Relaxed structures from a DFT study of Si3Ge (P-4m2) with Be on 6.25% of the Ge sites (7.5×10²⁰ cm⁻³); ordered alloy, periodic array of neutral dopants, at the undoped r2SCAN lattice

They can include metastable forms, forms that only their symmetry keeps from distorting, and reference structures, such as a clean host or a free molecule. Many lattices were held, and may come from another functional.

A doped cell (1 Be, 15 Ge and 48 Si atoms), relaxed in r2SCAN on the undoped crystal's lattice:
64
Lattice="0 0 -10.9852 7.7711 7.7711 5.4926 7.7711 -7.7711 -5.4926" pbc="T T T"
Si 7.771 -5.973 -15.155
Si 5.862 -5.835 -13.755
Si 9.68 -5.834 -13.755
Si 5.828 -3.898 -12.392
Si 9.714 -3.898 -12.392
Ge 7.771 -3.894 -10.987
Ge 7.771 -0.003 -10.985
Si 7.771 -5.832 -9.568
Si 3.875 -1.936 -9.582
Si 7.771 -1.949 -9.579
Si 11.667 -1.936 -9.582
Si 3.875 1.932 -9.582
Si 7.771 1.943 -9.579
Si 11.667 1.932 -9.582
Si 5.823 -1.949 -8.237
Si 9.719 -1.949 -8.237
Si 5.824 1.946 -8.237
Si 9.718 1.946 -8.237
Si 5.838 -3.898 -6.892
Si 9.705 -3.898 -6.892
Si 1.942 -0.002 -6.905
Si 5.826 -0.002 -6.894
Si 9.717 -0.002 -6.895
Si 13.601 -0.002 -6.905
Si 5.837 3.895 -6.892
Si 9.704 3.895 -6.893
Ge 3.887 -3.888 -5.491
Ge 7.771 -3.937 -5.466
Ge 3.879 -0.001 -5.487
Ge 7.771 -0.002 -5.488
Ge 11.663 -0.002 -5.487
Ge 3.887 3.885 -5.491
Ge 7.771 3.931 -5.467
Ge 11.655 3.885 -5.491
Be 7.771 7.768 -5.492
Si 7.771 5.969 -4.171
Si 7.771 -1.959 -4.091
Si 3.875 -1.944 -4.082
Si 11.667 -1.944 -4.082
Si 3.875 1.941 -4.081
Si 11.667 1.941 -4.082
Si 7.771 1.955 -4.091
Si 5.863 5.831 -2.77
Si 9.68 5.831 -2.77
Si 1.939 -1.91 -2.719
Si 5.826 -1.947 -2.744
Si 9.716 -1.947 -2.744
Si 13.603 -1.91 -2.719
Si 1.939 1.907 -2.719
Si 5.826 1.943 -2.744
Si 9.716 1.943 -2.744
Si 13.603 1.907 -2.719
Si 5.814 -0.002 -1.397
Si 9.728 -0.002 -1.396
Si 5.829 3.895 -1.407
Si 9.713 3.895 -1.406
Si 1.801 -0.001 -1.317
Si 13.742 -0.001 -1.317
Ge 3.838 -0.002 -0.022
Ge 11.705 -0.002 -0.022
Ge 3.885 3.883 0.001
Ge 7.771 3.89 -0.001
Ge 7.771 7.769 0.002
Si 7.771 5.828 1.417
